DFT results

bare α-Al2O3(0001), Cl atom (bonded to Al of the surface; Cl-surface Al 2.12 Å) of reacted SiH2Cl2 (split into SiH2 (on O) and 2 × Cl (on Al)), coverage 0.73 per nm² by HSE06 ΔSCF on r2SCAN+rVV10 geometries (remark: not checked against measurements; other products may be lower) → chemical shift ΔE_b of the chlorine 2p3/2 binding energy relative to chlorine bonded to silicon in SiH2Cl2 vapour -3.07 eV